Calculated properties

1. Ta3Nb3Pt2 in R-3, 2 + 2 superlattice: PET-MAD-S 1.6 (machine-learned potential) enthalpy of formation -0.41 eV atom⁻¹
2. cubic Zn2C (zinc carbide) in No. 225: HSE06 (remark: doubtful: two programs disagree under PBEsol) refractive index at 589 nm 3.475